Crystal	Symmetry	Case	Theory	Surface energy [J/m²]
Fe2CoNi	P4/mmm	(110) surface, 3.4 Å film	MACE-MPA-0 (machine-learned potential)	2.13